Calculated properties

According to r2SCAN, the perfect screw dislocation in SiC (F-43m) (Burgers vector 1/2⟨110⟩, line along ⟨110⟩, core structure: glide set, reconstructed with a double period, dipole array with cores 15 Å apart) (remark: the same calculation in HSE06 missed its lab check) has a highest occupied level relative to the bulk VBM (bulk band gap 1.72 eV) of 0.28 eV and a LUMO energy above the bulk valence-band edge, with a bulk bandgap of 1.72 eV of 1.72 eV.